Computed values

Crystal  Symmetry  Method  Result
Sr2RuO3Cl  #129  r²SCAN+rVV10  ΔEf -2.32 eV atom⁻¹
KYZrS4  #11  r²SCAN+rVV10  magnetization M 0.00 μB/atom